Computed values

HSE predicts that the complex formed by the F interstitial and Cd replacing Ga in hexagonal gallium mononitride (charge -1, spin 1/2, about C1 symmetry, nucleus: Ga with 4 N at 1.94 to 1.96 Å, 1.96 Å from the atom with the most spin) (remark: the isotropic part lacks core polarization) has an isotropic hf interaction constant a of ⁶⁹Ga of -88.2 MHz and a b(⁶⁹Ga) (axial hf term, A∥ = a + 2b) of -1.90 MHz.
HSE predicts that the complex formed by Si replacing As and Si replacing As in zinc-blende gallium monoarsenide (charge -1, spin 1/2, about C2v symmetry, nucleus: Ga with 2 Si at 2.43 to 2.44 Å and 2 As at 2.46 Å, 2.43 Å from the atom with the most spin) (remark: probably depends on the cell's size; the isotropic part lacks core polarization) has an isotropic hf interaction constant a of ⁶⁹Ga of -123 MHz and a b(⁶⁹Ga) (axial hf term, A∥ = a + 2b) of 37.0 MHz.
HSE predicts that Se on O's site in β-Ga2O3 in C2/m (charge +3, spin 1/2, on the O site with 3 Ga at a mean 1.91 Å, about C1 symmetry, nucleus: Ga with 5 O at 1.88 to 2.02 Å and 1 Se at 2.89 Å, 2.89 Å from the atom with the most spin) (remark: this charge is never the stable one; the isotropic part lacks core polarization) has an isotropic hf interaction constant a of ⁶⁹Ga of -17.4 MHz and a b(⁶⁹Ga) (axial hf term, A∥ = a + 2b) of 1.14 MHz.
PBEsol on HSE06 geometries predicts that the complex formed by Ta replacing Zr and Ga replacing Zr in monoclinic zirconium(IV) oxide in P2_1/c (charge -1, spin 1/2, about C1 symmetry, nucleus: Ga with 6 O at 1.92 to 2.23 Å, part of the defect, 3.71 Å from the atom with the most spin) (remark: the isotropic part lacks core polarization) has an isotropic hf interaction constant a of ⁶⁹Ga of 59.3 MHz and a b(⁶⁹Ga) (axial hf term, A∥ = a + 2b) of 0.57 MHz.
r²SCAN on HSE06 geometries gives Li on Zn's site next to Sn on Ga's site in InGaZnO4 in P2/m (Ga and Zn ordered in rows, charge +1, spin 1/2, about C1 symmetry, nucleus: Ga with 5 O at 1.85 to 2.12 Å, 1.97 Å from the atom with the most spin) (remark: the isotropic part lacks core polarization; in a test radical the isotropic part was over 25% off the all-electron value) an isotropic hf interaction constant a of ⁶⁹Ga of -63.8 MHz and a b(⁶⁹Ga) (axial hf term, A∥ = a + 2b) of -1.23 MHz.
r²SCAN on HSE06 geometries gives Ga on In's site next to Mo on In's site in bixbyite In2O3 in Ia-3 (charge +1, spin 1, on the In site with 6 O at a mean 2.18 Å and the In site with 6 O at a mean 2.19 Å, about C1 symmetry, nucleus: Ga with 6 O at 2.00 to 2.24 Å, part of the defect, 3.35 Å from the atom with the most spin) (remark: the isotropic part lacks core polarization; in a test radical the isotropic part was over 25% off the all-electron value) an isotropic hf interaction constant a of ⁶⁹Ga of 83.3 MHz and a b(⁶⁹Ga) (axial hf term, A∥ = a + 2b) of 1.32 MHz.
PBEsol on HSE06 geometries predicts that Au replacing Ga in zinc-blende gallium monophosphide (charge +1, spin 3/2, about Td symmetry, nucleus: Ga with 4 P at 2.36 Å, 6.67 Å from the atom with the most spin, mean of 12 alike) (remark: the ground state is unsure; a mean over unlike nuclei or directions; not a gapped ground state in this method; the isotropic part lacks core polarization) has an isotropic hf interaction constant a of ⁶⁹Ga of -2.92 MHz and a b(⁶⁹Ga) (axial hf term, A∥ = a + 2b) of -0.10 MHz.
HSE gives the complex formed by S replacing O and Ga replacing Si in α-quartz silicon(IV) oxide in P3_221 (charge +2, spin 1/2, about C1 symmetry, nucleus: Ga with 4 O at 1.74 to 2.01 Å, part of the defect, 3.6 Å from the atom with the most spin) (remark: the isotropic part lacks core polarization) an isotropic hf interaction constant a of ⁶⁹Ga of -3.66 MHz and a b(⁶⁹Ga) (axial hf term, A∥ = a + 2b) of 0.54 MHz.
HSE gives Ga on Mg's site next to interstitial H in MgO in Fm-3m (charge +1, spin 1/2, about C4v symmetry, nucleus: Ga with 1 H at 1.70 Å and 5 O at 1.85 to 2.12 Å, part of the defect, 1.7 Å from the atom with the most spin) (remark: this charge is never the stable one; the isotropic part lacks core polarization) an isotropic hf interaction constant a of ⁶⁹Ga of 4155 MHz and a b(⁶⁹Ga) (axial hf term, A∥ = a + 2b) of 68.6 MHz.